When Cl at the Rh/TiN coincidence phase boundary with (111) planes facing each other and Ti-terminated TiN (Rh replaced by a solute atom 0.7 Å from the interface, coverage one solute per 1.00 nm², 16 and 13 surface cells matched, relative rotation 13.9°, TiN strained -0.4% and -0.4%) is calculated with r2SCAN meta-GGA (remark: not checked against measurements; an idealized interface, with no sites tried inside the TiN), the segregation energy from a substitutional site in bulk Rh (negative if bound) is -0.70 eV.
When fcc Rh Σ3(112)[11̄0] symmetrical tilt grain boundary with Ru solute (substitutional at the most compressed Rh site, one solute per 0.71 nm²) is calculated with r2SCAN meta-GGA (remark: this method missed its lab check), the segregation energy from a substitutional site in bulk Rh (negative if bound) is -0.02 eV.
When titanium at the coincidence-lattice interface of rhodium (111) with the (0001) face of β-phase Si₃N₄ (Rh replaced by a solute atom 0.9 Å from the interface, coverage one solute per 1.56 nm², 25 and 3 surface cells matched, relative rotation 30°, Si₃N₄ strained 2% and 2%) is calculated with r2SCAN meta-GGA (remark: not checked against measurements; an idealized interface, with no sites tried inside the Si3N4), the segregation energy from a substitutional site in bulk Rh (negative if bound) is -0.51 eV.
When Cl at the coincidence interface of Rh(111) with N-terminated wurtzite AlN(000-1) (substituting for Rh 3.2 Å from the interface plane, one solute atom per 0.75 nm², matched at 4:3 surface cells, rotated by 30°, AlN strained by -0.1% and -0.1%) is calculated with r2SCAN meta-GGA (remark: not checked against measurements; an idealized interface, with no sites tried inside the AlN), the segregation energy from a substitutional site in bulk Rh (negative if bound) is -0.16 eV.
When Sn at the coincidence interface of Rh(111) with Al-terminated α-Al2O3(0001) (one solute atom per 0.75 nm², matched at 3:1 surface cells, rotated by 30°, Al2O3 strained by -2.2% and -2.2%) is calculated with r2SCAN meta-GGA (remark: not checked against measurements; an idealized interface, with no sites tried inside the Al2O3; the cell's two interfaces act on each other across the thin layer; a lower structure may exist; a lower, rearranged form isn't counted; the host has moments that may be an artifact), the segregation energy from a substitutional site in bulk Rh (negative if bound) (most stable site) is -0.28 eV.
We ran r2SCAN meta-GGA on Co at the coincidence interface of Rh(111) with Si-terminated 3C-SiC(111) (substituting for Rh 1.0 Å from the interface plane, one solute atom per 0.75 nm², matched at 4:3 surface cells, rotated by 30°, SiC strained by 0.7% and 0.7%) (remark: not checked against measurements; an idealized interface, with no sites tried inside the SiC) and found that its segregation energy from a substitutional site in bulk Rh (negative if bound) is -0.10 eV.
We ran r2SCAN meta-GGA on Cu at the coincidence interface of Rh(111) with bcc Ta(110) (substituting on the most compressed Rh site, one solute atom per 0.75 nm², matched at 6:5 surface cells, rotated by 19.5°, Ta strained by -0.4% and -2.4%) (remark: not checked against measurements; an idealized interface, with no sites tried inside the Ta) and found that its segregation energy from a substitutional site in bulk Rh (negative if bound) is -0.06 eV.
We ran DFT (PBEsol) on Ni at the Rh/SiO₂ coincidence phase boundary, (111) plane of Rh against the O-terminated (0001) plane of α-quartz SiO₂ (solute coverage 1 atom per 0.81 nm², 13:4 coincidence cell, 13.9° rotation, SiO₂ strained -1.5% and -1.5%) (remark: not checked against measurements; an idealized interface, with no sites tried inside the SiO2) and found that its segregation energy from a substitutional site in bulk Rh (negative if bound) (most stable site) is -0.16 eV.